Calculated properties

According to DFT-r2SCAN, the (001) surface of monoclinic ZrF4 (No. 14) (7.7 Å thick film) has a conduction band minimum below the vacuum level of 5.06 eV. At the DFT (LDA) level, the (100) surface of rhombohedral NaAgF2 (No. 166) (13.6 Å thick film) shows a conduction band minimum below the vacuum level of 4.32 eV. At the DFT-r2SCAN level, the (100) surface of monoclinic Pb2HgS3 (No. 12) (12.0 Å thick film) shows a conduction band minimum below the vacuum level of 3.35 eV. At the DFT (LDA) level, the (001) surface of tetragonal BaMoO4 (6.3 Å thick film) shows a conduction band minimum below the vacuum level of 2.70 eV.